Simulation summary

Sn$_2$CdI$_6$ (C2/m, #12) by r2SCAN+rVV10 => ρ$_{calc}$ 5.63 g/cm3, energy above the lowest-energy combination of other phases 9 meV atom⁻¹, cohesive energy per atom 2.46 eV/atom
SnAl$_2$S$_4$ (I4, #79) by r²SCAN => ρ$_{calc}$ 3.03 g/cm3, energy above the lowest-energy combination of other phases 44 meV atom⁻¹, cohesive energy per atom 4.18 eV/atom